{"compound": "Hg₂GaTe₃I", "space_group": "P2₁", "method": "r2SCAN+rVV10", "net magnetic moment μ [μ_B/atom]": 0.00}
{"compound": "Cs₂RbKHf₂Mo₂N₈", "space_group": "P2₁", "system": "temperature: 300", "method": "Boltzmann equation in r2SCAN", "average κ_L at 300 K (BTE, r2SCAN) [W/mK]": 0.88, "lattice thermal conductivity along the least conductive direction at 300 K (BTE, r2SCAN) [W/mK]": 0.86, "ratio of maximum to minimum directional lattice thermal conductivity at 300 K from the Boltzmann transport equation with the r2SCAN functional": 1.06, "r2SCAN average phonon linewidth-to-frequency ratio at 300 K [%]": 5.4, "relative coherence contribution to the lattice thermal conductivity at 300 K (r2SCAN) [%]": 55}
{"compound": "FeGeSi30", "space_group": "P1", "method": "DFT (r2SCAN)", "calculated band gap [eV]": 0.74}
{"compound": "cobalt nickel boride Co₃NiB₂", "space_group": "Pma2", "method": "DFT (r2SCAN)", "calculated band gap [eV]": 0.00}